Computed values

Calculations on RuCl3 on Al/Ru-terminated RuAl(110) with optB88-vdW//rev-vdW-DF2 (remark: the same calculation in rev-vdW-DF2 missed its lab check on binding energies; some starts fell apart, so it may be short-lived) yield an adsorption free energy in the harmonic approximation at 200 °C and 10 Pa of -3.35 eV, an adsorption free energy in the harmonic approximation at 300 °C and 10 Pa of -3.05 eV and an adsorption free energy in the harmonic approximation at 400 °C and 10 Pa of -2.76 eV.